Calculated properties

r2SCAN+rVV10 gives amorphous As5Se70Te25 (remark: a learned potential made the glass) an εs of 16.7.
r²SCAN gives melt-quenched amorphous Al0.38La0.34Hf0.28O1.428N0.141 (remark: a learned potential made the glass) a low-frequency dielectric constant of 17.654.
r²SCAN gives melt-quenched amorphous Al0.73Y0.21Si0.06O0.914N0.411 (remark: a learned potential made the glass) a low-frequency dielectric constant of 11.180.
r²SCAN predicts that melt-quenched amorphous (In2O3)0.786(SnO2)0.214 (remark: a learned potential made the glass) has a low-frequency dielectric constant of 16.013.
r²SCAN gives melt-quenched amorphous Al0.35Hf0.24Si0.24Zr0.17O1.589N0.157 (remark: a learned potential made the glass) a low-frequency dielectric constant of 13.030.
r²SCAN gives melt-quenched amorphous (In2O3)0.348(SnO2)0.415(Al2O3)0.133(ZnO)0.104 (remark: a learned potential made the glass) a low-frequency dielectric constant of 15.098.
r²SCAN predicts that amorphous In62Ga38 oxide (remark: a learned potential made the glass) has a low-frequency dielectric constant of 15.125.
r²SCAN predicts that melt-quenched amorphous (ZrO2)0.553(Ta2O5)0.176(MgO)0.189(Y2O3)0.082 (remark: a learned potential made the glass) has a low-frequency dielectric constant of 21.897.
r²SCAN gives melt-quenched amorphous (Ta2O5)0.389(SiO2)0.611 (remark: a learned potential made the glass) a low-frequency dielectric constant of 9.139.
r²SCAN predicts that melt-quenched amorphous (HfO2)0.722(MgO)0.247(Lu2O3)0.031 (remark: a learned potential made the glass) has a low-frequency dielectric constant of 17.851.
r²SCAN predicts that melt-quenched amorphous (HfO2)0.89(ZrO2)0.11 (remark: a learned potential made the glass) has a low-frequency dielectric constant of 19.395.
r²SCAN gives amorphous Sc37Al36Hf27 oxide (remark: a learned potential made the glass) a low-frequency dielectric constant of 14.860.